First-principles data

Q: What does PBEsol give for ruthenium replacing molybdenum at the pure edge (1/2)⟨111⟩ dislocation in Mo [Im-3m] (1/2⟨111⟩(110) slip system, dislocation line along ⟨112⟩, one defect every 7.7 Å along the dislocation)?
A: The nearest-neighbor distance of Ru in the bulk is 2.73 angstrom and the Lowdin charge of Ru, bulk is 0.14 e.